Computed values

formula, symmetry, system, functional, remark, result
zinc-blende AlP, F-43m, "Cu on Al's site, charge -2, no free-carrier scattering, 1e20 defects/cm³", PBEsol (partly with r2SCAN force constants) + T-matrix and Boltzmann transport, the same calculation in r2SCAN missed its lab check on dopants that give free carriers; the defect's scattering is probably a little low, lattice contribution to the thermal conductivity at 200 K 65.7 W/(m K); lattice contribution to the thermal conductivity at 400 K 34.2 W/(m K); lattice contribution to the thermal conductivity at 600 K 23.6 W/(m K)
gas-phase abstraction pathway from RhCl(CO)2 + SiCl3 to Rh(CO)2 + SiCl4, -, -, transition-state theory with Eckart tunneling on PW6B95-D3(BJ)//ωB97X-D3(BJ), "not checked against measurements; in ωB97M-V at 300 °C it's limited by collisions, so only an upper bound; part of the path wasn't followed, so the barrier may be higher; overstated, as the saddle lies below the reactants", log10 of the bimolecular rate constant in cm³/(molecule·s) at 100 °C (high-pressure limit) -9.6; log10 of the bimolecular rate constant in cm³/(molecule·s) at 200 °C (high-pressure limit) -9.6; log10 of the bimolecular rate constant in cm³/(molecule·s) at 300 °C (high-pressure limit) -9.5; log10 of the bimolecular rate constant in cm³/(molecule·s) at 400 °C (high-pressure limit) -9.5
bare TiN(100), -, "chlorotrimethylsilane adsorbed, 1.16 nm² cell, gas at 10 Pa", transition-state theory on r2SCAN+rVV10, not checked against measurements; its electronic state is in doubt, "common logarithm of the fraction of sites occupied by the intact molecule at equilibrium at 250 °C, disregarding reactions -6.0"
polar o-ZrO2 co-doped on the cation sublattice with Al (3.12%) and Ta (3.12%), -, "stress-free, one quasi-random Zr30AlTaO64 cell", DFT (LDA), -, "orientationally averaged static dielectric constant, clamped cell 24.9; ε11^S (static, a = long axis) 21.2; static dielectric constant along b at fixed strain 27.1; static dielectric constant parallel to the polarization axis c at constant strain 26.5"
CH2C(O)CHC(CH2)O on N/Rh(111) at an N precoverage of 4.0 atoms/nm², -, 1.01 nm² cell, rev-vdW-DF2, -, q_ads (Bader) -0.69 e; adsorbate-induced work function change -0.42 eV; largest harmonic frequency of the adsorbed species 3117 1/cm
amorphous Al2O3 with 7.2 OH/nm², -, "reaction C3H9OSi* + H2O → C3H10OSi + OH* at a full inhibitor layer of (dimethylamino)trimethylsilane (bound by SiMe3(NMe2) + H* → SiC3H9* + C2H7N; 2.7 per nm²), 1.11 nm² cell", ωB97M-V//r2SCAN+rVV10, r2SCAN+rVV10 missed its lab check on layers' densities and losses; one patch of a glass that a learned potential made; other bonds change too; the slab has a lower form, "reaction energy with the products still adsorbed, referenced to the separated reactants -0.07 eV; ΔE_rxn (separated reactants → separated products) 0.76 eV; energy of desorption of the volatile product 0.83 eV"
tetragonal (P42/nmc) ZrO2 doped with 6.25 at.% Si (cation basis), -, "clamped to the polar phase's (001) plane at 0% biaxial strain, in its own lowest orientation, one quasi-random Zr30Si2O64 cell", r2SCAN+rVV10, "the tetragonal cell is distorted, and is tetragonal only on average", mean Bader net atomic charge on silicon 3.31 e; mean Bader net atomic charge on zirconium 2.69 e; mean Bader net atomic charge on oxygen -1.36 e
oxidative addition PtCl2(CO)(g) + SiH2Cl2(g) → Pt(SiH2Cl)Cl3(CO)(g), -, -, PW6B95-D3(BJ)//ωB97X-D3(BJ), "the same calculation in ωB97M-V missed its lab check on activation energies; part of the path wasn't followed, so the barrier may be higher", enthalpy of the singlet transition state relative to the separated reactants at 298 K -24.2 kJ mol⁻¹
asymmetric 50.1° grain boundary (2 -3 0)/(-2 8 -7) (Σ39) in fluorite NiSi2, -, -, PBEsol + Landauer transport, the same calculation in r2SCAN missed its lab check on pure metals' clean boundaries; a lower structure may exist; may depend on the cell's size; may not be converged, specific resistance 3.19 fΩ m²; mean electron reflection probability for incidence from the (2 -3 0) grain 64.8 %; mean electron reflection probability for incidence from the (-2 8 -7) grain 65.3 %; ballistic Landauer conductance per unit area 0.2039 ×10¹⁵ S/m²
Sr3Hg2, No. 127, r2SCAN structure, LAK, "a lower, magnetic state may exist", Sharvin conductance per unit area through the (001) plane 0.361 ×10¹⁵ S/m²; Sharvin conductance per unit area through the (100) plane 0.269 ×10¹⁵ S/m²; Sharvin conductance per unit area through the (110) plane 0.297 ×10¹⁵ S/m²; Sharvin conductance per unit area through the (101) plane 0.367 ×10¹⁵ S/m²; Sharvin conductance per unit area through the (111) plane 0.371 ×10¹⁵ S/m²
splitting of surface-bound CCCC into 2 surface-bound C2 fragments on aluminum-terminated Al3Ta(110), -, -, r2SCAN+rVV10//rev-vdW-DF2, the same calculation in rev-vdW-DF2 missed its lab check, "forward barrier Ea,fwd, referenced to the adsorbed reactant 0.68 eV"
the reaction CH3N(CH2)NH2* + O* → CH3N(CH)NH2* + OH* on W(110), -, -, rev-vdW-DF2, this method missed its lab check, barrier height from the separately adsorbed reactants 1.30 eV
HfO2/nitrided SiO2/Si(001), -, N atom (bonded to 1 Si at 1.73 Å and 3 Hf at 2.23 to 2.42 Å; 0.3 Å into the amorphous HfO2 from the SiO2/HfO2 interface nearest the channel's upper face) in a stack, hybrid DFT (HSE06), one small model of the interface, "q_N (IAO, ground state) -1.08 e"
an isolated pair of neutral Kr and Tc atoms, -, "lowest electronic state found, positive if the Tc end is positive", scalar-relativistic r2SCAN, -, μ at 0.7 Å separation -1.82 D; μ at 0.8 Å separation -1.64 D; μ at 0.9 Å separation -0.55 D; μ at 1 Å separation -1.35 D; μ at 1.1 Å separation -0.59 D; μ at 1.2 Å separation -0.42 D
clean Si(001)-2×1, -, "band of the antisymmetric Si-Cl stretch of Cl bonded to Si (one mode per cell) at the reacting site after the step SiH2Cl2(g) → SiHCl2* + H* (at the two atoms of one dimer (bare Ge and bare Ge)), 2.4 nm² cell", DFT (PBEsol), the product may have lower forms, d_avg of the bonds involved in the stretching mode 2.055 Å
initially clean Ge(100)-p(2×2) with buckled dimers after adsorption of 4.7 H atoms per nm², -, 1.28 nm² cell, r2SCAN+rVV10, this method missed its lab check on level shifts, "shift of the vacuum level from the unmodified surface, relative to the potential deep in the slab -0.14 eV"
W at a (20-21)[1-210] STGB in hcp Ru, -, "substituting for Ru, 4.18 solute atoms per nm²", DFT (r2SCAN), -, "min. W-Ru interatomic distance, d_min 2.69 Å; closest W-W approach 2.70 Å; tungsten solute charge by Bader partitioning 0.71 e; segregation-induced normal expansion of the grain boundary, relative to the undecorated boundary 0.04 Å"
Ti in place of one Si atom 4.5 Å below the Si-terminated hexagonal MoSi2(10-11) surface, -, -, BEEF-vdW on rescaled rev-vdW-DF2 geometries, the same calculation in rev-vdW-DF2 missed its lab check on pure metals, "ΔE_sub (Ti from Ti(s), Si to Si(s)) 0.56 eV"
reaction 2/3 Ru3(CO)12(g) + 6 SiH2I2(g) → Ru2Si3(s) + 3 SiI4(g) + 8 CO(g) + 6 H2(g), -, -, ωB97M-V with measured sublimation enthalpies and rev-vdW-DF2's formation energy of the solid, this method missed its lab check, reaction enthalpy at 298 K -0.51 eV
"O-covered Cu(111) at a coverage of 13.7 O atoms/nm², starting from the clean surface", -, 0.66 nm² cell, r2SCAN+rVV10, "a rebuilt layer, which a real surface needn't reach", "mean q_Bader(Cu) before modification, lifted surface Cu bonded to 2 added O atoms -0.03 e; average Bader charge after modification on lifted surface Cu bonded to 2 added O 0.65 e; mean length before the modification step of the back bonds to copper that remain intact, at a lifted surface copper atom bonded to 2 of the added oxygen atoms 2.518 Å; Cu–Cu distance following modification, averaged over the intact back bonds of a lifted surface Cu carrying 2 added O 2.701 Å"
the aqueous cleavage of the Si-Cl bond of Si(OSiH3)(OH)2-Cl (a cluster model of SiO2 with leftover Cl) by F⁻, -, "3 further explicit waters, etchant at 1 mol/L, associative path", ωB97M-V/C-PCM//B3LYP-D4, this method missed its lab check; the change with temperature is unreliable, log10 of the pseudo-first-order Eyring rate constant per bond in s⁻¹ at 80 °C and 1 mol/L etchant 8.8
a-In-Ga-O (cation ratio In:Ga = 1:1), -, "O atom (neighbours Ga at 1.82 Å (which has 4 O), In at 2.03 Å (6 O), In at 2.16 Å (6 O)), defect-free, quenched sample 4, 1 eV broadening, energy scale calibrated to ZnO's measured peak", LAK with a full core hole on r2SCAN geometries, such values missed their lab check; a learned potential made the glass, "leading-edge position of the O K-edge XAS at σ_abs = 0.25 Mb 531.98 eV; E_centroid (O K-edge XAS, 528–548 eV) 538.50 eV; O K-edge XANES peak energy (peak 1 of 4) 533.7 eV; O K-edge XAS peak position (peak 2 of 4) 537.2 eV; energy of the 3rd of 4 absorption maxima at the oxygen K edge 541.4 eV; O K-edge XAS peak position (4th of 4 peaks) 546.5 eV"
neutral Y atom interacting with a neutral I atom in vacuum, -, "lowest electronic state found, head-on collision, by centre-of-mass energy", scalar-relativistic ωB97M-V, not checked against measurements, turning-point distance for a collision energy of 1 eV 2.099 Å; turning-point distance for a collision energy of 3 eV 2.020 Å; turning-point distance for a collision energy of 10 eV 1.843 Å; turning-point distance for a collision energy of 30 eV 1.598 Å; turning-point distance for a collision energy of 100 eV 1.263 Å; turning-point distance for a collision energy of 300 eV 0.966 Å
gaseous SnF4(PH3), -, name: tetrafluoro(phosphine)tin, binary-encounter-Bethe (BEB) theory on Hartree-Fock orbitals with an ωB97M-V threshold, not checked against measurements, "rate coefficient for ionization by electron impact (Maxwell–Boltzmann distribution, k_BT_e = 2 eV) 4.4e-17 m³/s; rate coefficient for ionization by electron impact (Maxwell–Boltzmann distribution, k_BT_e = 3 eV) 5.9e-16 m³/s; rate coefficient for ionization by electron impact (Maxwell–Boltzmann distribution, k_BT_e = 5 eV) 6.1e-15 m³/s; rate coefficient for ionization by electron impact (Maxwell–Boltzmann distribution, k_BT_e = 10 eV) 4.6e-14 m³/s"